Calculated properties

When n-type carriers in AsNdPd [P6₃/mmc] is calculated with HSE, the Seebeck coefficient (1e+18 cm⁻³ doping, 300 K) is -12 μV K⁻¹, the Seebeck coefficient (1e+19 cm⁻³ doping, 300 K) is -12 μV K⁻¹, the Seebeck coefficient (1e+20 cm⁻³ doping, 300 K) is -14 μV K⁻¹ and the Seebeck coefficient (1e+21 cm⁻³ doping, 300 K) is -24 μV K⁻¹.

We ran r2SCAN + SOC on n-type carriers in O₁₂P₃TaTi [R3c] (remark: The electrons are so heavy that they may hop rather than move in bands, which the calculation assumes) and found that its Seebeck coefficient (1e+18 cm⁻³ doping, 300 K) is -760 μV K⁻¹, its Seebeck coefficient (1e+19 cm⁻³ doping, 300 K) is -562 μV K⁻¹, its Seebeck coefficient (1e+20 cm⁻³ doping, 300 K) is -363 μV K⁻¹ and its Seebeck coefficient (1e+21 cm⁻³ doping, 300 K) is -161 μV K⁻¹.

We ran HSE06 + SOC on p-type conduction in K₅Te₃ [I4/m] (remark: The holes are so heavy that they may hop rather than move in bands, which the calculation assumes) and found that its Seebeck coefficient (1e+18 cm⁻³ doping, 300 K) is 707 μV K⁻¹, its Seebeck coefficient (1e+19 cm⁻³ doping, 300 K) is 509 μV K⁻¹, its Seebeck coefficient (1e+20 cm⁻³ doping, 300 K) is 310 μV K⁻¹ and its Seebeck coefficient (1e+21 cm⁻³ doping, 300 K) is 111 μV K⁻¹.

When p-type conduction in ordered ZnTe₀.₁₂₅Se₀.₈₇₅ [F4̄3m] is calculated with r2SCAN + SOC, the Seebeck coefficient (1e+18 cm⁻³ doping, 300 K) is 487 μV K⁻¹, the Seebeck coefficient (1e+19 cm⁻³ doping, 300 K) is 292 μV K⁻¹, the Seebeck coefficient (1e+20 cm⁻³ doping, 300 K) is 122 μV K⁻¹ and the Seebeck coefficient (1e+21 cm⁻³ doping, 300 K) is 40 μV K⁻¹.